Formula; Space group; Case; Method; V/N [Å3/atom]
Hf2Pt2Co2ZnGa; P-4m2; at 3 GPa; DFT (PBEsol); 14.6
CoNiAgSb4; C2/m; +1% biaxial strain in the (010) plane; DFT (PBEsol); 20.1